Computed values

DFT-PBE run on orthorhombic CsGeI2Br (Pmmm, #47) finished: atomic volume = 40.8 Å3/atom